First-principles data

Calculations on the aqueous conversion of [Bi(C2H8N2)(H2O)5]³⁺ (distorted pentagonal bipyramidal, singlet, ligand bound by 2 amine N) to [Bi(C2H8N2)(H2O)4]³⁺ (octahedral, singlet, ligand bound by 2 amine N) (balanced by liquid water; ligand, in any protonation state: ethylenediamine) with LC-ωPBE-D3(BJ)/SMD//B3LYP-D4 with no outer waters (remark: not checked against measurements) yield a Gibbs energy change under standard-state conditions at 25 °C of 1.4 kJ/mol. Calculations on CH2CH* → CH2C* + H* on Ru(10-11) with harmonic transition-state theory on rev-vdW-DF2 (remark: this method missed its lab check on barriers) yield a log10 of the forward rate constant in s⁻¹ at 200 °C of 12.2, a log10 of the forward rate constant in s⁻¹ at 300 °C of 12.4, a log10 of the forward rate constant in s⁻¹ at 400 °C of 12.5 and a base-10 logarithm of the per-site reverse rate constant in s⁻¹ at 300 °C and unit coverages of 5.9. Calculations on the reaction [C2H3O2]* + Ru(PhEt)(Et-chd) → [C2H3O2]Ru(PhEt)* + Et-chd (Ru(PhEt)(Et-chd) = (1-ethyl-1,4-cyclohexadiene)(ethylbenzene)ruthenium) at a full inhibitor layer of acetic acid (bound by AcOH + OH* → C2H3O2* + H2O; 3.4 per nm²), less one molecule per cell, on a-SiO2 (4.1 OH/nm²) (supercell area of 1.45 nm²) with r2SCAN+rVV10 (remark: not checked against measurements; from a constrained structure, not a true saddle; one patch of a glass that a learned potential made; the products lie above the transition state; the slab has a lower form) yield an ETS relative to the separated reactants of 1.62 eV. Calculations on the point defect Ca_Hf in orthorhombic hafnium oxide (Pca21, no. 29) with r2SCAN with HSE06 band edges (remark: a further charge may be stable) yield a most positive stable charge of 0.00 e and a lowest stable charge state of -2 e. With ωB97M-V//r2SCAN+rVV10, we obtain for the etch step *TiF2 + *O + HF(g) + H2O(g) → *TiF2-F + *O-H + H2O(g) (HF splitting its H-F bond over TiF2 and O, with H2O as the proton's relay) on fluorinated anatase TiO2(101), with 5.2 terminal F and 5.2 bridging F per nm² (cell area 1.16 nm²) (remark: not checked against measurements; a higher saddle may lie on the way; the saddle covers only a later part of the step) an intrinsic activation energy (relative to the adsorbed reactant) of 0.73 eV, a transition state energy with respect to the separated reactants of 0.00 eV and an overall barrier including desorption (largest rise from any state to a later one) of 1.33 eV. With PBEsol on HSE06 geometries, we obtain for the point defect Zn_Ga in monoclinic IGZO (P2/m, no. 10) (Ga and Zn ordered in rows, charge 0, spin 1/2, about Cs symmetry, nucleus: Zn with 5 O at 1.96 to 2.17 Å, 2.07 Å from the atom with the most spin, mean of 2 alike) (remark: the isotropic part lacks core polarization) an isotropic part of the zinc-67 hyperfine coupling of -12.1 MHz and an axial hyperfine parameter b(⁶⁷Zn) (where A∥ = a + 2b) of -1.08 MHz. With r2SCAN+rVV10, we obtain for Pd atom adsorbed on the surface of a freestanding 1T-PtSe2 monolayer (remark: not checked against measurements) a neutral-state formation energy with face-centred cubic palladium as the reference phase of 1.73 eV. With ωB97X-D3(BJ), we obtain for the gas-phase abstraction Ir(MeCp)(chd) + H → Ir(cyclo[CH2CHCHCHCHCH])(MeCp) + H2 (chd: 1,3-cyclohexadiene) a Hirshfeld atomic charge of iridium in product 1 of 0.15 e, a length of the new H-H bond in the second product of 0.76 Å and a Mayer bond index for the second product's new H-H bond of 1.00. With ωB97M-V//ωB97X-D3(BJ), we obtain for gaseous GaMe(NEt2) (name: (diethylamido)(methyl)gallium) (remark: not checked against measurements) an IP_vert of 7.07 eV, an ionization energy (adiabatic) of 5.63 eV, a vertical electron affinity (VEA) of 0.72 eV, an electron affinity E(optimized neutral) − E(optimized anion) of 1.31 eV and an E(neutral) − E(anion) at the anion's equilibrium geometry of 1.64 eV. Calculations on an O atom (bonded to 3 In at 2.10 Å) in amorphous phase of In-Ga-Zn-O with 5:1:6 cation stoichiometry (quenched structure 2, no defects) with HSE06 on r2SCAN geometries (remark: such values missed their lab check; a learned potential made the glass) yield an electric quadrupole coupling constant C_Q of the O-17 nucleus of 5.14 MHz. With rev-vdW-DF2//r2SCAN+rVV10, we obtain for the reaction N-H* + SiCl4 → N-SiCl3* + HCl on amorphous Si3N4, surface groups: 4.3 NH2/nm² + 4.3 NH/nm² (supercell area of 1.16 nm²) (remark: r2SCAN+rVV10 missed its lab check on barriers; its edge-sharing tetrahedra may be unusually reactive; one patch of a glass that a learned potential made; the slab has a lower form) an ETS relative to the separated reactants of -0.33 eV. With r2SCAN-D4//ωB97X-D3(BJ), we obtain for the gas-phase dissociative ionization e⁻ + PMe3 → PMe2⁺ + CH3 + 2 e⁻ (remark: not checked against measurements) a thermochemical reaction threshold ΔE(0 K) of 10.86 eV. With hybrid DFT (HSE06), we obtain for near-interfacial V_O in an amorphous Al2O3/InGaZn4O7 bilayer, both layers amorphous (a-Al2O3 side, 0.4 Å from interface 2, local coordination 2 Al + 1 In, Fermi level at the valence band maximum of a-InGaZn4O7, O2 molecule reference) (remark: one site in one model; not checked against measurements) a defect formation energy in charge state +1 of 3.01 eV and a defect formation energy in charge state 0 of 5.23 eV. With r2SCAN+rVV10, we obtain for Pd single atom on divacancy-defective freestanding h-BN monolayer (transition-state structure for through-plane migration across the sheet) a distance of the atom from the monolayer mid-plane of 0.00 Å, an atoms-in-molecules (AIM) charge on Pd of 0.15 e, a Hirshfeld magnetic moment of Pd of 0.62 μB, a total magnetization of 2 μB, a shortest Pd-N distance of 2.02 Å and a shortest Pd-B distance of 2.05 Å. Calculations on O substituting for one Sc atom at a depth of 2.6 Å in Sc-terminated ScSi(010) (axes c < a < b, O relaxes off the site) with r2SCAN+rVV10 on rescaled rev-vdW-DF2 geometries (remark: the same calculation in rev-vdW-DF2 missed its lab check on pure metals) yield a formation energy of substitutional O on the Sc site relative to H2O(g) − H2(g) and Sc(s) of 2.13 eV and an energy of the impurity at this site relative to the same kind of site 4.8 Å deep (negative means more stable here) of -0.19 eV. With RPBE, we obtain for orthorhombic nickel monosilicide (Pnma, no. 62) (MnP prototype, b < a < c setting, isotropic in-plane tensile strain in (100), perpendicular direction free to relax) (remark: not well converged with the k-mesh, so an early peak may not be real) an in-plane Cauchy stress (σ1 + σ2)/2 under 0.8% biaxial strain of 1.97 GPa, an in-plane Cauchy stress (σ1 + σ2)/2 under 2% biaxial strain of 4.49 GPa, an in-plane Cauchy stress (σ1 + σ2)/2 under 4% biaxial strain of 7.98 GPa, an in-plane Cauchy stress (σ1 + σ2)/2 under 5% biaxial strain of 9.72 GPa, an in-plane Cauchy stress (σ1 + σ2)/2 under 6% biaxial strain of 11.0 GPa and an in-plane Cauchy stress (σ1 + σ2)/2 under 7% biaxial strain of 11.5 GPa. Calculations on gaseous Mo(O)HBr2 with ωB97M-V//PBE0-D3(BJ) yield a spin multiplicity of the ground state of 2. With r2SCAN+rVV10, we obtain for the reaction Si-H* + Ru(chd)(CO)3 → Si-Ru(CO)3(chd·H)* (Ru(chd)(CO)3 = tricarbonyl(1,3-cyclohexadiene)ruthenium) on Si(100)-(2×1), with one H on each dimer atom (1.18 nm² cell) (remark: not checked against measurements) a reaction energy from the separated reactants to the adsorbed products of -0.17 eV. With DFT (PBEsol), we obtain for the band of the bend of OH bonded to Ge (4 modes per cell) at the reacting site before the step O-H* + HfCl4 → O-HfCl3* + HCl on germanium (100)-(2×1) surface with one OH group and one hydrogen atom per dimer and the groups lined up on one side of the row (simulation cell of 1.3 nm²) an ω_harm (intensity-weighted mean) of 914 cm^-1. Calculations on the point defect Fe_Ge in zinc-blende Ge0.5Si0.5 (ordered host, 1×10²⁰ defects per cm³ in charge state 0) with PBEsol (partly with r2SCAN force constants) + T-matrix and Boltzmann transport (remark: the same calculation in r2SCAN missed its lab check; from a small supercell, whose images affect the defect strongly; the real, disordered material conducts heat much less well) yield a mean phonon-defect scattering rate at 0.5 THz (mass perturbation only) of 0.00064 ns⁻¹, a mean phonon-defect scattering rate at 1 THz (mass perturbation only) of 0.011 ns⁻¹, a mean phonon-defect scattering rate at 1.5 THz (mass perturbation only) of 0.066 ns⁻¹, a mean phonon-defect scattering rate at 2 THz (mass perturbation only) of 0.33 ns⁻¹, a mean phonon-defect scattering rate at 3 THz (mass perturbation only) of 5.0 ns⁻¹ and a mean phonon-defect scattering rate at 4 THz (mass perturbation only) of 7.7 ns⁻¹. With RPBE//rev-vdW-DF2, we obtain for the reaction C2H4* → 2 CH2* on Si-terminated tetragonal WSi2(112) (remark: not checked against measurements; the surface itself rearranges) a reaction energy at infinite separation of the adsorbed species of 0.21 eV. With a collision-limit estimate on CCSD(T)//PBE0-D3(BJ) with Lindemann falloff, we obtain for the gas-phase reaction Sc(N(CH3)2)3 → Sc(N(CH3)2)2 + N(CH3)2 (remark: not checked against measurements) an upper-limit log10 k (k in s⁻¹) at 300 °C with 100 Pa of N2 as bath gas of -14.3. With ωB97M-V//ωB97X-D3(BJ), we obtain for the exchange reaction MoO2F2(g) + Zn(C2H5)2(g) → MoO2(C2H5)F(g) + Zn(C2H5)F(g) an Eckart transmission coefficient for the highest-energy transition state at 100 °C of 1, an Eckart transmission coefficient for the highest-energy transition state at 200 °C of 1, an Eckart transmission coefficient for the highest-energy transition state at 300 °C of 1 and an Eckart transmission coefficient for the highest-energy transition state at 400 °C of 1. Calculations on gaseous TeO2Cl (name: chlorodioxotellurium) with ωB97X-D3(BJ) yield a harmonic wavenumber of normal mode 1 of 6 in order of increasing frequency of 149 cm^-1, a harmonic wavenumber of normal mode 2 of 6 in order of increasing frequency of 172 cm^-1, a harmonic wavenumber of normal mode 3 of 6 in order of increasing frequency of 214 cm^-1, a harmonic wavenumber of normal mode 4 of 6 in order of increasing frequency of 382 cm^-1, a harmonic wavenumber of normal mode 5 of 6 in order of increasing frequency of 543 cm^-1 and a harmonic wavenumber of normal mode 6 of 6 in order of increasing frequency of 923 cm^-1. With ωB97M-V//ωB97X-D3(BJ), we obtain for gaseous Ta(tBu)F4 (name: (tert-butyl)tetrafluorotantalum) a change in cation energy upon geometry optimization from the neutral structure of -1.42 eV and an E(anion//anion) − E(anion//neutral) of -0.58 eV. With B2GP-PLYP-D3(BJ)//ωB97X-D3(BJ), we obtain for the gas-phase dissociation GeBr2 → GeBr + Br (remark: not checked against measurements) an energy required to break the bond at T = 0 K of 3.43 eV. Calculations on the gas-phase dissociative ionization e⁻ + SiBr(OMe) → Si(OMe) + Br⁺ + 2 e⁻ with r2SCAN-D4//ωB97X-D3(BJ) (remark: not checked against measurements) yield a thermochemical reaction threshold ΔE(0 K) of 15.79 eV. With r2SCAN+rVV10, we obtain for rocksalt-structured GaN with 25% of its cation sites taken by Mg and 12.5% by Ta (σ = 0, single SQS configuration, Ga30Mg12Ta6N48) an effective coordination number of N of 5.7 and a mean bond length of nitrogen atoms of 2.126 Å. With optB88-vdW//rev-vdW-DF2, we obtain for the reaction Al(CH3CH(CH2)CH3)3(g) → 1/4 Al4C3(s) + 9/2 C(s) + 27/4 CH4(g) (remark: this method missed its lab check, putting depositions too far uphill) a ΔEel for the reaction of -2.96 eV, a free energy of reaction, ΔGr, at 200 °C and a partial pressure of 1 bar for each gas of -6.83 eV, a free energy of reaction, ΔGr, at 300 °C and a partial pressure of 1 bar for each gas of -7.54 eV and a free energy of reaction, ΔGr, at 400 °C and a partial pressure of 1 bar for each gas of -8.23 eV. With DFT (r2SCAN), we obtain for an H atom (neighbours Zn at 1.90 Å (which has 4 O), In at 2.07 Å (5 O), In at 2.11 Å (5 O); nearest O at 2.57 and 2.65 Å) at an O vacancy holding two H (charge +2; as one H on metal and a hydroxyl; the missing O was bonded to 3 In and 1 Zn; nearest metals Zn at 1.9 Å, In at 2.1 Å, In at 2.2 Å, In at 2.4 Å and In at 3.6 Å) in amorphous phase of In-Ga-Zn-O with 4:1:1 cation stoichiometry (remark: such values missed their lab check, which had only other elements; a learned potential made the glass) a ²H C_Q of -0.017 MHz and an EFG tensor asymmetry of 0.75. Calculations on the reaction GeH4(g) → GeH3* + H* (dissociative adsorption; GeH3 goes to the Ge atom and H to the Sn atom) at the two atoms of one dimer (bare Ge and bare Sn) on hydrogen-passivated (2×1) reconstruction of the germanium (001) surface, outside the reaction site (surface supercell of 2.56 nm²) with r2SCAN+rVV10 (remark: this method missed its lab check on barriers; other bonds change too; the product isn't quite the equation's) yield a reverse barrier height Eb,rev of 0.70 eV. With rev-vdW-DF2, we obtain for a parallel bilayer of ZrS2 on GaSe midway between AbbA BcA and AbbA CaB stacking (site letters run upward, cations lowercase and anions uppercase, layers constrained to equal in-plane lattice constants) (remark: not checked against measurements; sensitive to the choice of valence shells) a ΔE_stack (reference: AbbA BcA) of 19.73 meV per unit cell and a vertical distance between the nearest atomic planes of adjacent layers of 3.196 Å.